DFT results

a-InGaZnO₄ (cooling rate 270 K/ps), O atom (bonded to 2 In and 1 Ga; to 2 In, 1 Ga and 1 Zn without the defect; 3.46 Å from the defect) at interstitial H (charge +1; as a hydroxyl; nearest metals Zn at 2.6 Å, Zn at 2.6 Å, Zn at 2.7 Å, In at 2.9 Å and Ga at 3.1 Å)
functional: HSE06 on r2SCAN geometries
remark: such values missed their lab check; a learned potential made the glass
NQCC C_Q for ¹⁷O: 3.18 MHz

monoclinic zirconia, silicon dopant on a zirconium site (Si_Zr), charge +1, spin 1/2, about C1 symmetry, nucleus: O with 3 Zr at 2.08 to 2.17 Å, 2.71 Å from the atom with the most spin
functional: HSE06
a_iso(¹⁷O): -5.50 MHz
anisotropic ¹⁷O hyperfine coupling constant b (A∥ = a + 2b): -4.73 MHz
e²qQ/h for ¹⁷O: 1.07 MHz
electric field gradient asymmetry parameter: 0.78
net unpaired spin inside the atomic Voronoi polyhedron: 0.025 electrons
s-orbital spin population in the atom's PAW sphere: 0.001 electrons

GaN (gallium nitride), antimony dopant on a gallium site (Sb_Ga)
functional: r²SCAN
Bader charge of the Sb atom in charge state +2: 2.40 e
Bader charge of the Sb atom in charge state +1: 1.96 e
Bader charge of the Sb atom in charge state 0: 1.55 e

disordered RuO₂ layer on Ru(0001), with 3.8 OH per nm² (a model of ruthenium's native oxide), reaction O-H* + Hf(NMe2)4 → O-Hf(NMe2)3* + HNMe2 (Hf(NMe2)4 = tetrakis(dimethylamido)hafnium), 1.57 nm² supercell, gas pressure 10 Pa
functional: transition-state theory on r2SCAN+rVV10
remark: not checked against measurements; one patch of a glass that a learned potential made
E_a for desorption of the gaseous product (Arrhenius, 250 °C): 0.75 eV
log10 of the attempt frequency for desorption of the volatile product in s⁻¹ at 250 °C: 18.7
log10 of the rate coefficient for desorption of the gaseous product in s⁻¹ at 250 °C: 11.4

the reaction iPr-dad* → 2 CH3CH(CH3)NCH* on Al/Ni-terminated NiAl(110), iPr-dad: 1,4-diisopropyl-1,4-diazabutadiene
functional: harmonic transition-state theory on r2SCAN+rVV10//rev-vdW-DF2
remark: the same calculation in rev-vdW-DF2 missed its lab check on barriers
decadic logarithm of the forward rate coefficient in s⁻¹ at 200 °C: 5.6
decadic logarithm of the forward rate coefficient in s⁻¹ at 300 °C: 6.9
decadic logarithm of the forward rate coefficient in s⁻¹ at 400 °C: 7.8
log10 k_b (s⁻¹ per site, unit coverages) at 300 °C: 4.4
log10 of the reactive sticking coefficient at 300 °C: 0.0

Al-doped HfO2/SiO2 on Si(001), Si atom (bonded to 4 O at 1.57 to 1.69 Å; 1.2 Å into the amorphous SiO2 from the SiO2/HfO2 interface nearest the channel's lower face) in a stack
functional: r2SCAN ΔSCF on HSE06 geometries
remark: atoms' shifts narrowly missed their lab check; one small model of the interface; the frozen core made Si's shifts 12% too large in test molecules; includes this model's interface dipole
silicon 2p binding energy minus its average over the interior of the Si layer: 3.99 eV

hydroxyl-covered monoclinic HfO₂(1̄11) with OH densities of 2.3 nm⁻² (terminal) and 2.3 nm⁻² (bridging), N atom (in C3H9HfNO; bonded to 2 C and Hf) of the adsorbed product of the step (O)2Hf(NEtMe)2* + H2O → (O)2Hf(NEtMe)(OH)* + HNEtMe (earlier: Hf(NEtMe)4 binds at O-H and loses NEtMe as HNEtMe, then the grafted group loses NEtMe as HNEtMe to another O-H), surface coverage 0.76 nm⁻²
functional: r2SCAN ΔSCF on r2SCAN+rVV10 geometries
remark: its lab check passed, but had no case like this; the product may have lower forms
N 1s core-level binding energy (CLBE, from the surface's pre-adsorption vacuum level, aligned to one measured peak): 402.69 eV

Ti + Ga system (two neutral atoms in free space), lowest electronic state obtained, classical binary collision, repulsive part of the potential only, energy in the centre-of-mass frame
functional: scalar-relativistic ωB97M-V
remark: not checked against measurements
cross section for momentum transfer at an energy of 100 eV: 3.63 Å²
cross section for momentum transfer at an energy of 300 eV: 2.14 Å²
cross section for momentum transfer at an energy of 1000 eV: 1.08 Å²
cross section for momentum transfer at an energy of 3000 eV: 0.555 Å²